Simulation summary

r²SCAN run on InGaZnO4 in P2/m, vacancy of Zn, with its cations ordered, net spin 1 μB at charge +1 and 0 μB at charge 0 (remark: one charge is never the lowest (negative U)) finished: configuration coordinate displacement ΔQ for the +1/0 transition = 3.43 amu^½ Å, maximum atomic displacement between charge states +1 and 0 = 0.31 Å
HISS run on diamond cubic Si, Hf interstitial (Hf_i), net spin 2 μB at charge +2 and 3 μB at charge +1 (remark: the spin is unsure) finished: configuration coordinate displacement ΔQ for the +2/+1 transition = 0.97 amu^½ Å, maximum atomic displacement between charge states +2 and +1 = 0.06 Å